crystal  symmetry  theory  result
PdPtAu<sub>6</sub>  P4/mmm, No. 123  r²SCAN  Bader volume averaged over Pd sites 15.3 Å³; Bader volume averaged over Pt sites 17.3 Å³; Bader volume averaged over Au sites 17.0 Å³
SiTeCl  C2/m, No. 12  r²SCAN+rVV10  Bader volume averaged over Si sites 13.6 Å³; Bader volume averaged over Te sites 45.2 Å³; Bader volume averaged over Cl sites 33.4 Å³
Cu<sub>2</sub>PdSnSe<sub>4</sub>  I-42m, No. 121  r²SCAN  Bader volume averaged over Cu sites 14.9 Å³; Bader volume averaged over Pd sites 21.9 Å³; Bader volume averaged over Sn sites 22.6 Å³; Bader volume averaged over Se sites 27.5 Å³
YFeC<sub>2</sub>  Cc, No. 9  r²SCAN  Bader volume averaged over Y sites 13.7 Å³; Bader volume averaged over Fe sites 12.8 Å³; Bader volume averaged over C sites 11.4 Å³
NaPd<sub>4</sub>As<sub>3</sub>  Imm2, No. 44  r²SCAN  Bader volume averaged over Na sites 9.1 Å³; Bader volume averaged over Pd sites 18.6 Å³; Bader volume averaged over As sites 19.6 Å³
Ce<sub>3</sub>PuO<sub>8</sub>  Cmmm, No. 65  r²SCAN+U  Bader volume averaged over Ce sites 14.9 Å³; Bader volume averaged over Pu sites 15.3 Å³; Bader volume averaged over O sites 12.5 Å³
C<sub>11</sub>H<sub>12</sub>Cl<sub>3</sub>NO<sub>3</sub>  P-1, No. 2  r²SCAN+rVV10  Bader volume averaged over C sites 9.0 Å³; Bader volume averaged over H sites 5.9 Å³; Bader volume averaged over O sites 15.5 Å³; Bader volume averaged over N sites 13.6 Å³; Bader volume averaged over Cl sites 30.9 Å³
K<sub>4</sub>Y<sub>3</sub>ScS<sub>8</sub>  R-3m, No. 166  r²SCAN+rVV10  Bader volume averaged over K sites 20.5 Å³; Bader volume averaged over Y sites 14.4 Å³; Bader volume averaged over Sc sites 10.6 Å³; Bader volume averaged over S sites 32.7 Å³
MgGa2  Cmmm  r²SCAN  Bader volume averaged over Mg sites 6.5 Å³; Bader volume averaged over Ga sites 23.8 Å³
Rb<sub>4</sub>Au<sub>2</sub>BiP  Amm2, No. 38  r²SCAN+rVV10  Bader volume averaged over Rb sites 30.3 Å³; Bader volume averaged over Au sites 34.8 Å³; Bader volume averaged over Bi sites 48.9 Å³; Bader volume averaged over P sites 36.6 Å³
MnN<sub>2</sub>F<sub>2</sub>  C2/m, No. 12  r²SCAN+rVV10  Bader volume averaged over Mn sites 10.4 Å³; Bader volume averaged over N sites 16.3 Å³; Bader volume averaged over F sites 14.7 Å³
YCuSnSe<sub>3</sub>  Cmcm, No. 63  r²SCAN  Bader volume averaged over Y sites 14.9 Å³; Bader volume averaged over Cu sites 14.2 Å³; Bader volume averaged over Sn sites 23.5 Å³; Bader volume averaged over Se sites 30.0 Å³
CaPbCdBr6  P-31c  r²SCAN+rVV10  Bader volume averaged over Ca sites 13.7 Å³; Bader volume averaged over Pb sites 25.6 Å³; Bader volume averaged over Cd sites 16.9 Å³; Bader volume averaged over Br sites 38.7 Å³
Sc4ZnS2  Cmcm  r²SCAN  Bader volume averaged over Sc sites 13.5 Å³; Bader volume averaged over Zn sites 33.3 Å³; Bader volume averaged over S sites 24.9 Å³
SrRhPtGa<sub>2</sub>  I-4m2, No. 119  r²SCAN  Bader volume averaged over Sr sites 18.1 Å³; Bader volume averaged over Rh sites 20.7 Å³; Bader volume averaged over Pt sites 24.0 Å³; Bader volume averaged over Ga sites 17.0 Å³
Ca<sub>3</sub>Ni<sub>3</sub>Ga<sub>8</sub>  Immm, No. 71  r²SCAN  Bader volume averaged over Ca sites 13.4 Å³; Bader volume averaged over Ni sites 16.2 Å³; Bader volume averaged over Ga sites 19.5 Å³
HfTi<sub>2</sub>S  Cmcm, No. 63  r²SCAN  Bader volume averaged over Hf sites 18.4 Å³; Bader volume averaged over Ti sites 13.5 Å³; Bader volume averaged over S sites 18.9 Å³
Co3OF5  Amm2  r²SCAN+U  Bader volume averaged over Co sites 8.8 Å³; Bader volume averaged over O sites 12.9 Å³; Bader volume averaged over F sites 12.4 Å³
La<sub>3</sub>CoSn<sub>2</sub>  Pnma, No. 62  r²SCAN  Bader volume averaged over La sites 26.7 Å³; Bader volume averaged over Co sites 21.6 Å³; Bader volume averaged over Sn sites 39.2 Å³
RaAc<sub>2</sub>PdO<sub>5</sub>  P4/mbm, No. 127  r²SCAN  Bader volume averaged over Ra sites 27.4 Å³; Bader volume averaged over Pd sites 17.6 Å³; Bader volume averaged over Ac sites 20.1 Å³; Bader volume averaged over O sites 13.7 Å³
trigonal GST-225  -  r²SCAN+rVV10  Bader volume averaged over Ge sites 21.6 Å³; Bader volume averaged over Sb sites 25.6 Å³; Bader volume averaged over Te sites 35.5 Å³
FeCoSi  P-62m, No. 189  r²SCAN  Bader volume averaged over Fe sites 10.8 Å³; Bader volume averaged over Co sites 11.8 Å³; Bader volume averaged over Si sites 11.6 Å³
Y2ScPt2  P4/mbm  r²SCAN  Bader volume averaged over Y sites 15.8 Å³; Bader volume averaged over Sc sites 17.0 Å³; Bader volume averaged over Pt sites 31.9 Å³
Ca<sub>2</sub>MgAu<sub>4</sub>Al<sub>3</sub>  P-4m2, No. 115  r²SCAN  Bader volume averaged over Ca sites 14.6 Å³; Bader volume averaged over Mg sites 6.5 Å³; Bader volume averaged over Au sites 35.2 Å³; Bader volume averaged over Al sites 10.1 Å³